First-principles data

1. Ag5TeS6 (space group C2/m): DFT-r2SCAN resistivity times mean free path along worst axis 22.9 ×10⁻¹⁶ Ω m²
2. Ba2Fe2OS2F2 (space group I4/mmm, No. 139): DFT-r2SCAN quadrupole coupling size (S) 4.57 MHz, highest NQR line (S) 2.29 MHz, field gradient Vzz (F) 1.46 ×10²¹ V/m², field gradient's asymmetry (F) 0.00
3. GaTa2F11 (space group Ibam, No. 72): DFT-r2SCAN gap slope with pressure -635 meV/GPa, theoretical gap slope with log volume 11.3 eV, theoretical least direct gap slope with log volume 11.2 eV, hydrostatic bulk modulus 17.8 GPa
4. LaRh2Sb2 (space group P4/nmm, No. 129): DFT-r2SCAN field gradient Vzz (La) 1.76 ×10²¹ V/m², field gradient's asymmetry (La) 0.00, quadrupole coupling size (La) 8.75 MHz, highest NQR line (La) 1.88 MHz
5. MgAgSb (space group F-43m, No. 216): r2SCAN+rVV10 states at the Fermi level 0.12 per eV per atom
6. Rb3ZnCl5 (space group I4/mcm): r2SCAN+rVV10 formation energy -2.06 eV per atom
7. InTiSbO6 (space group P-31c, No. 163): r2SCAN + SOC valence spin splitting 0.00 meV, valence spin splitting coefficient α 0.00 eV Å, conduction spin splitting 0.00 meV, conduction spin splitting coefficient α 0.00 eV Å
8. Ba8Au3 (space group R-3): DFT-r2SCAN mean Bader charge (Ba) 0.77 e, mean Bader charge (Au) -2.04 e
9. CaAu6In5 (space group C2/m, No. 12): DFT-r2SCAN states at the Fermi level 0.38 per eV per atom
10. TlLuS2 (space group P6_3/mmc, No. 194): r2SCAN+rVV10 volume 24.5 Å³ per atom
11. CrGeSbO6 (space group P4_2nm, No. 102): r2SCAN+U electron density of states mass 0.37 m_e, effective density of conduction states at 300 K 5.7e+18 per cm³, distance to the next conduction band of its spin 0.86 eV, hole mass 14 m_e, hole density of states mass 16 m_e, effective density of valence states at 300 K 1.6e+21 per cm³
12. KCmMo2O8 (space group I-4, No. 82): DFT-r2SCAN theoretical least direct gap 3.52 eV